At the DFT-PBEsol level, Pb2GeTeSe2 (space group C2/m) shows a mixing energy relative to Pb2GeTe3 and Pb2GeSe3 in the Immm structure of 3.545 meV atom⁻¹.
According to DFT-PBEsol, monoclinic Pb2GeTe2Se (space group No. 15) (remark: doubtful: the cell and its end members may not have kept one structure) has a mixing energy relative to Pb2GeTe3 and Pb2GeSe3 in the Immm structure of 6.788 meV atom⁻¹.